LC-ωPBE-D3(BJ)/SMD//B3LYP-D4 with no outer waters gives the conversion of [MoO2(O2)(H2O)2] to [MoO(O2)2(H2O)2] in water with uptake of H2O2 and release of H2O (ligand, in any protonation state: peroxide) (remark: not checked against measurements, and ωB97M-V/SMD's mean absolute error on binding constants is 8.1 log units) a log10 of the equilibrium constant at 25 °C of 6.1.
LC-ωPBE-D3(BJ)/SMD//B3LYP-D4 with no outer waters predicts that the reaction [MoO2(C2O4)(H2O)2] + C2H2O4 ⇌ [MoO2(C2HO4)2(H2O)2] in aqueous solution (ligand, in any protonation state: oxalate) (remark: not checked against measurements, and ωB97M-V/SMD's mean absolute error on binding constants is 8.1 log units) has a log10 of the equilibrium constant at 25 °C of -4.6.
ωB97M-V/SMD//B3LYP-D4 with no outer waters gives the conversion of [TaO(OH)3(H2O)2] to [TaO(C3H7NO2)(OH)3(H2O)] in water with uptake of C3H7NO2 and release of H2O (ligand, in any protonation state: L-alaninate) (remark: not checked against measurements, and ωB97M-V/SMD's mean absolute error on binding constants is 8.1 log units) a log10 of the equilibrium constant at 25 °C of 3.9 and a standard Gibbs energy of reaction at 25 °C of -22.3 kJ/mol.
ωB97M-V/SMD//B3LYP-D4 with 12 explicit outer waters gives the conversion of [WO(O2)2(H2O)2] to [WO(HO2)(H2O2)(O2)(OH)] in water with uptake of H2O2 and release of H2O (ligand, in any protonation state: peroxide) (remark: not checked against measurements, and ωB97M-V/SMD's mean absolute error on binding constants is 1.8 log units) a log10 of the equilibrium constant at 25 °C of -4.4 and a standard Gibbs energy of reaction at 25 °C of 25.2 kJ/mol.
PBE0-D3(BJ)/SMD//B3LYP-D4 with no outer waters and a literature proton hydration energy predicts that the aqueous equilibrium [CrO2Cl(OH)] + Cl⁻ + H2O + H⁺ ⇌ [CrO2Cl2(H2O)2] (remark: not checked against measurements, and ωB97M-V/SMD's mean absolute error on binding constants is 8.1 log units) has a log10 of the equilibrium constant at 25 °C of -3.6.
LC-ωPBE-D3(BJ)/SMD//B3LYP-D4 with no outer waters gives the conversion of [SnF(OH)5]²⁻ and HF to [SnF2(OH)4]²⁻ and H2O in the aqueous phase (remark: not checked against measurements, and ωB97M-V/SMD's mean absolute error on binding constants is 8.1 log units) a log10 of the equilibrium constant at 25 °C of 11.0.
ωB97M-V/C-PCM//B3LYP-D4 with no outer waters predicts that the aqueous equilibrium [B(OH)4]⁻ + C6H6O2 ⇌ [B(C6H4O2)(OH)2]⁻ + 2 H2O (ligand, in any protonation state: catecholate) (remark: not checked against measurements, and ωB97M-V/SMD's mean absolute error on binding constants is 8.1 log units) has a log10 of the equilibrium constant at 25 °C of 8.6.
PBE0-D3(BJ)/SMD//B3LYP-D4 with no outer waters gives the conversion of [Zr(OH)2(H2O)6]²⁺ to [Zr(C6H6O7)(H2O)5]²⁺ in water with uptake of one C6H8O7 and loss of 3 H2O (ligand, in any protonation state: citrate) (remark: not checked against measurements, and ωB97M-V/SMD's mean absolute error on binding constants is 8.1 log units) a log10 of the equilibrium constant at 25 °C of 12.3.
DLPNO-CCSD(T)/CBS//B3LYP-D4 plus ωB97M-V/SMD solvation with no outer waters gives the aqueous equilibrium [TiF5(OH)]²⁻ + HF ⇌ [TiF6]²⁻ + H2O (remark: not checked against measurements, and ωB97M-V/SMD's mean absolute error on binding constants is 8.1 log units) a log10 of the equilibrium constant at 25 °C of 10.6.
PBE0-D3(BJ)/SMD//B3LYP-D4 with 12 explicit outer waters predicts that the aqueous equilibrium [VO2F2]⁻ + HF + H2O ⇌ [VOF3(OH)(H2O)]⁻ (remark: not checked against measurements, and ωB97M-V/SMD's mean absolute error on binding constants is 1.8 log units) has a log10 of the equilibrium constant at 25 °C of -2.9.
ωB97M-V/C-PCM//B3LYP-D4 with no outer waters gives the conversion of [WOF5(OH)]²⁻ and HF to [WOF6]²⁻ and H2O in the aqueous phase (remark: not checked against measurements, and ωB97M-V/SMD's mean absolute error on binding constants is 8.1 log units) a log10 of the equilibrium constant at 25 °C of 7.9.
LC-ωPBE-D3(BJ)/SMD//B3LYP-D4 with no outer waters predicts that the exchange reaction HF + [MoOF4(OH)]⁻ ⇌ H2O + [MoOF5]⁻ in aq. solution (remark: not checked against measurements, and ωB97M-V/SMD's mean absolute error on binding constants is 8.1 log units) has a log10 of the equilibrium constant at 25 °C of 3.1.